Simulation summary

According to PBEsol+SOC, the neutral Mg vacancy (site 3 of 3) in monoclinic Mg₃ZnO₄ (C2/m, monoclinic) (supercell of 32 atoms) has a M_tot per cell of 1.926 Bohr magnetons, a largest local magnetic moment (spin contribution) of 0.241 Bohr magnetons and a maximum absolute local orbital moment of 0.009 Bohr magnetons.
According to optPBE-vdW, monoclinic Mn₄PdPtNi₆ (C2/m, monoclinic) (remark: doubtful: it includes the strain energy of another functional's geometry) has a formation enthalpy of -0.11 eV/atom.